{"formula": "Ni₆SiSb", "sg": "P4/mmm, No. 123", "case": "Ge replacing Sb, 1 in every 4 substituted", "xc": "HSE06", "density of states N(E) averaged over approximately EF ± 0.4 eV [states/eV per atom]": 0.311}
{"formula": "Mg10Zn3Ga3", "sg": "P-62m", "case": "neutral Zn-on-Ga antisite, 32-atom cell", "xc": "SCAN", "density of states N(E) averaged over approximately EF ± 0.4 eV [states/eV per atom]": 0.365}
{"formula": "PdNb₂Te₆", "sg": "C2/m, No. 12", "xc": "r²SCAN+D3(BJ)", "mean atomic volume [A^3/atom]": 27.1}
{"formula": "NbV₂Ga₂(0 0 1)", "sg": "C2/m, No. 12", "case": "4.8 Å thin film", "xc": "vdW-DF-C09", "workfunction [eV]": 3.04}
{"formula": "ordered Zr₀.₃₇₅Ti₀.₆₂₅N", "sg": "F222, No. 22", "case": "P replacing N (site 2 of 5), 1 in every 16 substituted", "xc": "PET-OMAD-S (machine-learned potential)", "energy of substitution [eV]": 3.50}
{"formula": "ordered Ga₀.₅Al₂.₅N₂P", "sg": "Cm, No. 8", "case": "neutral vacancy on the P sublattice (site 2 of 2), cell size N_atoms = 24", "xc": "HSE06", "calculated widest DOS gap near the Fermi level EF [eV]": 0.850, "calculated energy separation between the highest filled and lowest empty states [eV]": 0.000}
{"formula": "FePt₂Ni", "case": "(100) film, slab thickness of about 9 Å", "xc": "HSE06", "workfunction [eV]": 4.63}
{"formula": "Cr₂TiTa₂C₅", "sg": "R3m, No. 160", "case": "Mn replacing Ti, 1 in every 4 substituted", "xc": "PBEsol", "remark": "not the ground state; doubtful: the cells may differ in a second way, such as a distortion that only some of them made, so their differences needn't come from the stated change", "energy of substitution [eV]": 2.55}
{"formula": "ordered AlP₀.₅As₀.₅", "sg": "P3m1, No. 156", "xc": "PBEsol", "calculated widest DOS gap near the Fermi level EF [eV]": 1.522, "calculated energy separation between the highest filled and lowest empty states [eV]": 1.522}
{"formula": "NbWRuCo₅", "sg": "Pmm2, No. 25", "xc": "HSE12", "density of states N(E) averaged over approximately EF ± 0.4 eV [states/eV per atom]": 0.291}
{"formula": "monoclinic MgWO₄", "case": "Bi replacing Mg, 1 in every 4 substituted", "xc": "vdW-DF2", "total spin moment per cell [Bohr magnetons]": 1, "highest spin moment of any atom [Bohr magnetons]": 0.314}
{"formula": "La₅Si₃O", "sg": "Fmmm, No. 69", "case": "S replacing O, 1 in every 4 substituted", "xc": "r2SCAN", "doped-site bond distance d_avg, averaged over the 4 nearest neighbours [Å]": 2.704, "ΔV_atom/V_atom [%]": 1.309}
{"formula": "Sn3S5Se", "sg": "P31m", "case": "sheet, 1 layer", "xc": "r²SCAN+D3(BJ)", "calculated band gap [eV]": 1.78}
{"formula": "Sr5Au2Ag", "sg": "Fmmm", "case": "In substituting for Au (site 2 of 2), 1 in 8", "xc": "r2SCAN", "density of states N(E) averaged over approximately EF ± 0.4 eV [states/eV per atom]": 0.692}
{"formula": "WAl(1 0 1)", "sg": "P4/nmm, No. 129", "case": "11.3 Å thin film", "xc": "PBEsol", "density of states N(E) averaged over approximately EF ± 0.2 eV [states/eV per atom]": 0.462}
{"formula": "ordered Nb₃Se₀.₇₅S₀.₂₅", "sg": "Fm3̄, No. 202", "xc": "GFN1-xTB (tight binding)", "mean atomic volume [A^3/atom]": 19.4}
{"formula": "MgZrTiO₅", "sg": "Cmc2₁, No. 36", "xc": "revTPSS", "remark": "doubtful: it includes the strain energy of another functional's geometry", "heat of formation [eV per atom]": -3.10}
{"formula": "Ti₂NiPtAl₁₀", "sg": "I4/mmm, No. 139", "xc": "MS-PBEl", "remark": "doubtful: it includes the strain energy of another functional's geometry", "mixing energy relative to TiNiAl₅ and TiPtAl₅ in the P4/mmm structure [meV atom⁻¹]": 1.759}
{"formula": "TlHgInBr₆", "sg": "P312, No. 149", "xc": "r2SCAN", "elastic stiffness c33 [GPa]": 15.19, "elastic stiffness c44 [GPa]": 6.79, "Poisson's ratio from the Hill-averaged bulk and shear moduli": 0.375, "polycrystalline P-wave velocity [km/s]": 2.125, "transverse acoustic velocity vT in polycrystalline form [km/s]": 0.951, "Debye temperature derived from elastic moduli [K]": 97.30}
{"formula": "MgNi6Ga8", "sg": "R-3", "xc": "r2SCAN", "heat of formation [eV per atom]": -0.40}
{"formula": "ordered Zr₀.₅Ti₁.₅B", "sg": "Cm, No. 8", "xc": "r2SCAN", "mean atomic volume [A^3/atom]": 14.0}
{"formula": "Al₇P₃As₄", "sg": "R3m, No. 160", "case": "Cd replacing Al (site 2 of 7), 1 in every 21 substituted", "xc": "r2SCAN", "a-axis length [Å]": 3.969, "unit-cell parameter c [Å]": 67.93, "doped-site bond distance d_avg, averaged over the 4 nearest neighbours [Å]": 2.565, "ΔV_atom/V_atom [%]": 0.972}
{"formula": "RuPt₈", "sg": "I4/mmm, No. 139", "xc": "PET-OMat-S (machine-learned potential)", "elastic stiffness c44 [GPa]": 88.50, "Poisson's ratio from the Hill-averaged bulk and shear moduli": 0.374, "polycrystalline P-wave velocity [km/s]": 4.047, "transverse acoustic velocity vT in polycrystalline form [km/s]": 1.814, "Debye temperature derived from elastic moduli [K]": 244.8}
{"formula": "MgZrN₂", "case": "(001) film, approximately 11 Å in thickness, {11-20}-oriented in the parent hexagonal frame, cadmium in place of the outermost magnesium", "xc": "PBEsol", "E_vac − E_VBM [eV]": 4.04}
{"formula": "MnHfF₆", "sg": "R3̄, No. 148", "case": "Ta replacing Hf, 1 in every 4 substituted", "xc": "HSE06", "remark": "doubtful", "calculated widest DOS gap near the Fermi level EF [eV]": 3.255, "calculated energy separation between the highest filled and lowest empty states [eV]": 2.280, "total spin moment per cell [Bohr magnetons]": 21, "highest spin moment of any atom [Bohr magnetons]": 4.487}
{"formula": "Ti₃TaRu₄", "sg": "P4/mmm, No. 123", "xc": "HSE06", "calculated band gap [eV]": 0.00}
{"formula": "RuPd₅GeSi₂(1 1 0)", "sg": "Amm2, No. 38", "case": "6.9 Å thin film", "xc": "rev-vdW-DF2", "density of states N(E) averaged over approximately EF ± 0.2 eV [states/eV per atom]": 0.489}
{"formula": "GaPOS₃", "sg": "P1, No. 1", "case": "Cl replacing O, x_Cl = 25%", "xc": "PBEsol", "total spin moment per cell [Bohr magnetons]": 1, "highest spin moment of any atom [Bohr magnetons]": 0.220}
{"formula": "RbAgC₂(1 1 0)", "sg": "P4/mmm, No. 123", "case": "18.9 Å thin film", "xc": "r2SCAN", "calculated minimum direct energy gap [eV]": 2.737}
{"formula": "Pd₂Au₅Ag", "sg": "Pbam, No. 55", "case": "neutral vacancy on the Au sublattice (site 2 of 3), cell size N_atoms = 32", "xc": "r²SCAN+rVV10", "density of states N(E) averaged over approximately EF ± 0.4 eV [states/eV per atom]": 0.350}
{"formula": "ilmenite-type LiNbO₃", "xc": "HSE06", "calculated widest DOS gap near the Fermi level EF [eV]": 5.513, "calculated energy separation between the highest filled and lowest empty states [eV]": 5.513, "measured": "LiNbO3 (ferroelectric, R3c): optical gap = 3.78 eV (direct, optical absorption)"}
{"formula": "WCr₂(0 0 1)", "sg": "I4/mmm, No. 139", "case": "4.4 Å thin film", "xc": "PBEsol", "surface energy [J/m²]": 3.72}